Calculated properties

r2SCAN+rVV10 predicts that CuV2Te4 [Pm] has a net magnetic moment μ of 0.52 μB per atom.
DFT (r2SCAN) gives the (111) facet of intermetallic YSc₅Pd₆ [No. 123] a surface energy γ of 1.32 J/m².